DFT results

Crystal  Space group  Case  Theory  V/N [A^3/atom]
Mg<sub>2</sub>Zn<sub>3</sub>SSe<sub>4</sub>  R3m  +3% (10-10) biaxial strain  DFT-PBEsol  24
Fe2P-type Pt2Ge  P-62m  -  DFT (LDA)  15
SbNO  I212121  -1.5% uniaxial strain along [001]  DFT (LDA)  19
K<sub>2</sub>Li<sub>4</sub>LuScSb<sub>4</sub>  C2/m  -  DFT-r2SCAN  26